{"compound": "GaN", "system": "arsenic on the nitrogen site complexed with iron on the gallium site, charge -1, spin 2, about C1 symmetry, nucleus: Ga with 4 N at 1.90 to 1.96 Å, 3.23 Å from the atom with the most spin", "method": "DD-PBE0 on HSE06 geometries", "remark": "the isotropic part lacks core polarization", "A_iso(⁶⁹Ga) [MHz]": 12.8, "b(⁶⁹Ga) (axial hf term, A∥ = a + 2b) [MHz]": 0.83}